Calculated properties

Ti3Ba6Te2O18 (space group #166) | r2SCAN | volumetric mass density 6.38 g/cm³ | cohesive energy per atom 5.62 eV atom⁻¹
Ni8IrAl8Si2 (nickel iridium aluminum silicide) (space group #160) | r2SCAN | volumetric mass density 6.65 g/cm³ | decomposition energy ΔE_d (compound minus competing phases) 35 meV per atom | cohesive energy per atom 4.98 eV atom⁻¹ | total DOS at the Fermi energy 0.30 per eV per atom
YBi2I3 (space group P31m) | r2SCAN+rVV10 | volumetric mass density 4.89 g/cm³ | decomposition energy ΔE_d (compound minus competing phases) 155 meV per atom | cohesive energy per atom 3.23 eV atom⁻¹
CaSr3Ba2Si2O10 (space group #65) | HSE06 | volumetric mass density 5.03 g/cm³ | decomposition energy ΔE_d (compound minus competing phases) 40 meV per atom
K2Zn3H8 (potassium zinc hydride) (space group #7) | r2SCAN | volumetric mass density 2.47 g/cm³ | decomposition energy ΔE_d (compound minus competing phases) 21 meV per atom | cohesive energy per atom 2.07 eV atom⁻¹
BiSBr (space group #164) | rev-vdW-DF2 | volumetric mass density 5.95 g/cm³ | decomposition energy ΔE_d (compound minus competing phases) 33 meV per atom [experiment: BiSBr (Pnma): density 6.83 g/cm³ (298 K, X-ray)]
Ba2PbHfO6 (barium lead hafnium oxide) (space group #225) | r2SCAN | volumetric mass density 8.31 g/cm³ | decomposition energy ΔE_d (compound minus competing phases) 0 meV per atom | cohesive energy per atom 5.82 eV atom⁻¹
Bi2Ga4O9 (bismuth gallium oxide) (space group #55) | r2SCAN+rVV10 | volumetric mass density 7.24 g/cm³ | decomposition energy ΔE_d (compound minus competing phases) -17 meV per atom | cohesive energy per atom 4.75 eV atom⁻¹
TaC (tantalum carbide) (space group #87), NM calculation | r2SCAN | volumetric mass density 11.34 g/cm³ | cohesive energy per atom 8.22 eV atom⁻¹ | total DOS at the Fermi energy 0.247 per eV per atom [experiment: TaC (NaCl type, Fm-3m): cohesive energy 8.46 eV per atom; TaC (fcc, Fm-3m): density 14.48 g/cm³]
zinc-blende BP (space group F-43m) | r2SCAN | volumetric mass density 2.98 g/cm³ | decomposition energy ΔE_d (compound minus competing phases) -292 meV per atom | cohesive energy per atom 5.26 eV atom⁻¹ [experiment: density 2.9 g/cm³ (sphalerite, low-temperature form), cohesive energy 984 kJ/mol (heats of formation)]
ZnSc4HfAs6O24 (space group #12) | r2SCAN | volumetric mass density 4.45 g/cm³ | cohesive energy per atom 5.29 eV atom⁻¹
PtSr2BaBO2N (space group #129) | r2SCAN+rVV10 | volumetric mass density 6.90 g/cm³ | cohesive energy per atom 5.58 eV atom⁻¹ | total DOS at the Fermi energy 0.05 per eV per atom
Ca2MnAsN (space group P4/mmm) | r2SCAN | volumetric mass density 3.99 g/cm³ | decomposition energy ΔE_d (compound minus competing phases) 10 meV per atom | cohesive energy per atom 4.09 eV atom⁻¹
HgNa2GeO4 (space group #15) | r2SCAN | volumetric mass density 5.45 g/cm³ | decomposition energy ΔE_d (compound minus competing phases) 95 meV per atom | cohesive energy per atom 3.70 eV atom⁻¹
Ni4B3 (nickel boride) (space group #20) | r2SCAN | volumetric mass density 7.58 g/cm³ | decomposition energy ΔE_d (compound minus competing phases) -19 meV per atom | cohesive energy per atom 5.59 eV atom⁻¹ | total DOS at the Fermi energy 0.28 per eV per atom [experiment: Ni4B3 (monoclinic, C2/c): density 7.43 g/cm³ (theoretical density)]
Pd4AsSe7 (space group #4) | r2SCAN | volumetric mass density 6.97 g/cm³ | decomposition energy ΔE_d (compound minus competing phases) 30 meV per atom | cohesive energy per atom 3.39 eV atom⁻¹ | total DOS at the Fermi energy 0.22 per eV per atom